Calculated properties

With r2SCAN+rVV10 shifted to the HSE06 gap, we obtain for PuNp2K3S6 [C2/m, #12] a refractive index n_a at 589 nm of 2.25, a refractive index along the b axis at 589 nm of 2.31 and a refractive index at 589 nm normal to the ab plane of 2.25.
Calculations on BiPd4BaAs2 [P4/mmm, #123] with r²SCAN yield a CIELAB lightness of 78, an a* (CIELAB colour) of 5, a CIELAB b* of 15 and a chroma C* of 16.
Calculations on ScGe2 [I41/amd, #141] with r²SCAN yield a width of the hyperbolic region of 0.00 eV and an average interband ε₂ between 800 and 2500 nm of 39.
Calculations on BaAg2Sn2 [C2/m] with r²SCAN yield a Sn 5p orbital occupancy per atom of 3.3 and a mean energy of the filled tin 5p states measured from the Fermi level of -2.24 eV.
With r2SCAN+U, we obtain for V5MgO12 [P1, #1] a μ_0M of 0.14 T.
Calculations on GeClF3 [P21, #4] with r2SCAN+SOC yield a spin splitting ΔE_VB of 15 meV and a conduction band spin-splitting energy of 0.00 meV.
Calculations on RuNbTa2 [P4/mmm, #123] with r²SCAN yield a modulus of the niobium nuclear quadrupole coupling e²Qq/h of 49.4 MHz, a maximum niobium nuclear quadrupole resonance (NQR) frequency of 8.24 MHz, a V_zz(Ru) of 9.39 ×10²¹ V/m², an EFG asymmetry (Ru) of 0.00, a modulus of the ruthenium nuclear quadrupole coupling e²Qq/h of 104 MHz and a maximum ruthenium nuclear quadrupole resonance (NQR) frequency of 31.3 MHz.
Calculations on Zr3C2 [P-3m1] with r²SCAN yield a plasma frequency of 3.05 eV, a root-mean-square Fermi velocity of 3.96 ×10⁵ m/s, a ρ·λ of 22.7 ×10⁻¹⁶ Ω m², a smallest intraband plasma frequency of 2.25 eV, a max. plasma freq. of 3.38 eV and a ρ × λ (best axis) of 18.8 ×10⁻¹⁶ Ω m².
With r2SCAN+rVV10, we obtain for C4H12CaO10 [P-1, #2] a hole mass along an axis tilted 20° from [101] of 2.5 m₀ and a hole mass along an axis tilted 9° from [10−1] of 8.8 m₀.
Calculations on Ga2Tl2Sb2O7 [P-3m1, #164] with r²SCAN yield an ab-plane hole mass of 6.6 m₀ and a m_h* along c of 6.3 m₀.
Calculations on Co3CaSi4O12 [P1, #1] with r2SCAN+U yield a V_zz(Ca) of 4.35 ×10²¹ V/m², an EFG asymmetry (Ca) of 0.96, a modulus of the calcium nuclear quadrupole coupling e²Qq/h of 4.29 MHz and a maximum calcium nuclear quadrupole resonance (NQR) frequency of 0.829 MHz.
With r²SCAN, we obtain for PtYSi3 [P2/m, #10] a resistivity × MFP, worst axis of 57.4 ×10⁻¹⁶ Ω m².